Q: What does r²SCAN give for substitutional F at the O site in amorphous InGaZnO4 quenched at 3 K/ps (at an O site originally bonded to Zn at 1.97 Å, In at 2.10 Å, In at 2.27 Å, In at 2.45 Å) (remark: a learned potential made the glass; not checked against measurements; one site in one model)?
A: The ΔE for filling V_O with ½F2 (q = 0 → +1, E_F = E_CBM, negative if favorable) is -5.08 eV and the ΔE for filling V_O with ½F2 (q = +2 → +1, E_F = E_CBM, negative if favorable) is -4.64 eV.